formula, symmetry, measured, functional, remark, result
Fm-3m LiI (100) covered by Fm-3m NbN (100), -, -, r2SCAN+rVV10, -, shortest distance across 2.00 Å; interface dipole -0.131 eV
ordered TiSb0.5P0.5, P6_3/mmc, -, r²SCAN, -, net moment 0.00 μB/atom
BaSn0.25Ti0.75O3/K0.5Na0.5TaO3 on K0.5Na0.5TaO3(001), -, -, a dielectric-dependent hybrid + spin-orbit coupling, -, hole barrier from the first layer into the second 0.123 eV; calculated first layer's gap 3.54 eV; calculated second layer's gap 3.95 eV
I-42m Cu2ZnSiTe4 (001)/I-4m2 KGa3 (112) heterojunction, -, -, r2SCAN+rVV10 with HSE06 band edges, -, valence offset (film less substrate) -0.463 eV; conduction offset (film less substrate) -0.104 eV
Fm-3m MgO (100) covered by Pna2_1 BiInO3 (110), -, -, r2SCAN+rVV10, -, work of separation 0.578 J/m²; shortest distance across 2.11 Å; interface dipole -0.0799 eV
VTe5, Cmcm, -, r2SCAN+rVV10, -, net moment 0.00 μB/atom
"Fm-3m Na2S (111)/P4_2/mnm MgF2 (101) heterojunction, fit 3", -, -, r2SCAN+rVV10 with HSE06 band edges, -, valence offset (film less substrate) 5.32 eV; conduction offset (film less substrate) -0.721 eV
"F-43m InAs(100) on P63/mmc Sc2O2S(0001), fit 2", -, -, r2SCAN+rVV10 with HSE06 band edges, -, valence offset (film less substrate) 1.79 eV; conduction offset (film less substrate) -1.16 eV
Sr5Ga6O14, P2_1/c, -, r²SCAN, -, energy of formation -2.56 eV/atom
2L-SnCPH3O3, -, -, r2SCAN+rVV10, -, work of separation 0.196 J/m²; shear stiffness 12.8 GPa/nm; gap between the layers' outermost nuclei 0.839 Å
Pbca HfO2 (011) covered by P6_3mc GaN (11-20), -, -, r2SCAN+rVV10, -, work of separation 1.60 J/m²; shortest distance across 1.88 Å; interface dipole 0.619 eV
"Fd-3m Gd2Ti2O7 (110) covered by Fm-3m Cu (110), fit 2", -, -, r2SCAN+rVV10, this method failed a lab check: work of separation, work of separation 1.03 J/m²
Fm-3m Ca (100) covered by Fm-3m Ni (100), -, -, r2SCAN+rVV10, -, work of separation 2.46 J/m²; shortest distance across 2.59 Å; contact potential 2.18 eV
P4/nmm PrSF(001) on Fd-3m Si(100), -, -, r2SCAN+rVV10, -, work of separation 1.06 J/m²; shortest distance across 2.31 Å; interface dipole -0.392 eV
Pm-3m ErMg(110) on Fm-3m CeO2(110), -, -, r2SCAN+rVV10, -, shortest distance across 2.10 Å; interface dipole 0.450 eV
"P4/nmm ZrS (001) covered by I4_1/amd Sn (110), fit 2", -, -, r2SCAN+rVV10, -, work of separation 0.794 J/m²; shortest distance across 3.13 Å; contact potential 1.17 eV
P4/mmm TiAl(110) on C2/c ZrMo2O8(001), -, -, r2SCAN+rVV10, -, shortest distance across 1.83 Å; interface dipole -1.03 eV
"R-3m AgScO2 (01-12) covered by F-43m CdTe (110), fit 2", -, -, r2SCAN+rVV10, -, work of separation 0.635 J/m²; shortest distance across 2.36 Å; interface dipole 0.728 eV
F-43m YPtSb (110) covered by P4/mbm Hf3Ge2 (111), -, -, r2SCAN+rVV10, -, shortest distance across 2.51 Å; interface dipole 0.251 eV
Im-3m Na(110) on Pnnm PtGe2(110), -, -, r2SCAN+rVV10, -, work of separation 1.12 J/m²; shortest distance across 2.85 Å; contact potential -1.49 eV
Bi3Co on amorphous HfSiO4, -, -, r²SCAN, a learned potential made the glass; this method failed a lab check: effective work function on HfO₂, effective work function 4.32 eV
R3m MoS2 (0001) covered by Pm-3m Sc3InN (111), -, -, r2SCAN+rVV10, this method failed a lab check: work of separation, work of separation 1.85 J/m²
Ba0.5Pb0.5HfO3/PbSnO3 on LaInO3(001), -, -, a dielectric-dependent hybrid + spin-orbit coupling, this method failed a lab check: barrier for electrons, electron barrier from the first layer into the second -1.46 eV
Fm-3m Cu(100) on Pnma BaCu2S2(100), -, -, r2SCAN+rVV10, this method failed a lab check: work of separation, work of separation 2.02 J/m²
P4/nmm AcOCl (001) with a P2_1/m HfTe3 (001) overlayer, -, -, r2SCAN+rVV10 with HSE06 band edges, this method failed a lab check: a barrier's change between two metals on one substrate, electron barrier 2.97 eV; hole barrier 2.73 eV
R-3m Bi2Se3 (0001) covered by Fm-3m Mg2Sn (111), -, -, r2SCAN+rVV10, -, work of separation 0.540 J/m²; shortest distance across 2.75 Å; interface dipole -1.18 eV
P2_13 RuSi (110) covered by Cmce KO (110), -, -, r2SCAN+rVV10, -, work of separation 1.29 J/m²; shortest distance across 1.77 Å; interface dipole -3.38 eV
Pnma SrZnO2 (001) covered by Im-3m Fe (111), -, -, r2SCAN+rVV10, -, shortest distance across 1.86 Å; interface dipole -0.190 eV
Fm-3m YB12(110) on Fm-3m Al(110), -, -, r2SCAN+rVV10, -, work of separation 2.50 J/m²; shortest distance across 2.10 Å; contact potential -0.663 eV
a-HfSiO4/RuSi3 interface, -, -, r2SCAN with HSE06 band edges, a learned potential made the glass; doubtful, hole barrier 4.35 eV
ZnO (zinc oxide), F-43m, "ZnO (P63mc): cohesive energy 3.78 eV per atom (printed per chemical bond, four bonds per atom pair); ZnO (zincite, P63mc): density 5.66 g/cm³ (293 K)", r²SCAN, -, density 5.73 g/cm³; energy above competing phases 9 meV/atom; cohesive energy 3.78 eV/atom
"F-43m ErAuSn (100)/Fd-3m Ge (100) heterojunction, fit 2", -, -, r2SCAN+rVV10 with HSE06 band edges, 4f levels left out, valence offset (film less substrate) 0.116 eV; conduction offset (film less substrate) -0.528 eV